Calculated properties

With r2SCAN meta-GGA, we obtain for Pd₆Cu₂AuZn₃ (space group Cmmm) (remark: doubtful) an energy of mixing from Pd2AuZn and Pd2CuZn in the P4/mmm structure of 18.86 meV/atom.